First-principles data

| Compound | Space group | Functional | Remark | Energy of mixing from FeCo2Ni2 and FeCo2Pd2 in the R3m structure [meV/atom] |
|---|---|---|---|---|
| Fe$_{3}$Co$_{6}$NiPd$_{5}$ intermetallic | #8 | EAM (force field) | doubtful | 4.678 |